DFT results

Q: What does r²SCAN+rVV10 give for SbSCl9 (trichlorosulfonium hexachloroantimonate) (C2/m)?
A: The energy above the hull (EAH) is 0.0 meV/atom, the crystal binding energy relative to isolated atoms is 2.30 eV per atom, the mass density is 2.51 g/cm^3 and the ΔHf (incl. SOC) is -0.690 eV per atom.

Task: estimate the r²SCAN+rVV10 result for Cu4GaTe5 (R3m).
Answer: R(450 nm) 19 %, R(550 nm) 15 %, R(633 nm) 23 % and R(650 nm) 26 %

Q: What does r2SCAN give for MgIrPdGa (F-43m)?
A: The average partial charge on magnesium by Bader partitioning is 1.62 e, the average partial charge on iridium by Bader partitioning is -1.48 e, the average partial charge on palladium by Bader partitioning is -0.74 e and the average partial charge on gallium by Bader partitioning is 0.60 e.

Q: What does r2SCAN give for Mg8Zn2Ga3 (Cmmm)?
A: The average partial charge on magnesium by Bader partitioning is 1.44 e, the average partial charge on zinc by Bader partitioning is -2.58 e and the average partial charge on gallium by Bader partitioning is -2.11 e.

Task: estimate the r2SCAN result for Ni9Al2As (P4/mmm).
Answer: Ni 3d PDOS per atom integrated over occupied states 8.9, EF-referenced center of mass of the occupied Ni 3d partial DOS -2.10 eV, Al 3p PDOS per atom integrated over occupied states 2.4, EF-referenced center of mass of the occupied Al 3p partial DOS -4.41 eV, As 4s PDOS per atom integrated over occupied states 1.7 and EF-referenced center of mass of the occupied As 4s partial DOS -12.59 eV

Task: estimate the r²SCAN shifted to the HSE06 gap result for NaSmS2 (R-3m).
Answer: long-wavelength limit of the optical refractive index n∞ 2.23, ε∞ 4.96, refractive index at 589 nm 2.34, birefringence Δn at long wavelengths 0.119, birefringence at 589 nm 0.147 and Abbe number (νd) 14

Task: estimate the r²SCAN+rVV10 result for Li2UGeTe4 (P2/m).
Answer: magnetization M 0.00 Bohr magnetons per atom

Task: estimate the r²SCAN+U result for SmFeGe2O7 (P2_1/c).
Answer: average atomic basin volume of samarium from Bader analysis 14.8 Å^3, average atomic basin volume of iron from Bader analysis 8.6 Å^3, average atomic basin volume of germanium from Bader analysis 7.8 Å^3 and average atomic basin volume of oxygen from Bader analysis 13.9 Å^3

Q: What does r2SCAN give for Y2Cr4Ga3N3 (C2/c)?
A: The average atomic basin volume of yttrium from Bader analysis is 13.8 Å^3, the average atomic basin volume of chromium from Bader analysis is 10.9 Å^3, the average atomic basin volume of gallium from Bader analysis is 19.4 Å^3 and the average atomic basin volume of nitrogen from Bader analysis is 11.6 Å^3.

Task: estimate the r²SCAN + SOC result for C12H12I3N2Sb (P-1).
Answer: valence-band spin splitting 0.00 meV, valence-band spin-splitting coefficient α 0.00 eV Å, magnitude of the conduction-band spin splitting 0.00 meV and spin-splitting parameter α of the conduction band 0.00 eV Å

Task: estimate the r2SCAN result for Co3GeN (Cmcm).
Answer: Co 3d PDOS per atom integrated over occupied states 7.8, EF-referenced center of mass of the occupied Co 3d partial DOS -2.16 eV, Ge 4s PDOS per atom integrated over occupied states 1.4, EF-referenced center of mass of the occupied Ge 4s partial DOS -10.07 eV, Ge 4p PDOS per atom integrated over occupied states 3.0 and EF-referenced center of mass of the occupied Ge 4p partial DOS -4.73 eV

Q: What does r2SCAN give for Pd3Au2In8 (Cmmm)?
A: The In 5p PDOS per atom integrated over occupied states is 2.0 and the EF-referenced center of mass of the occupied In 5p partial DOS is -3.64 eV.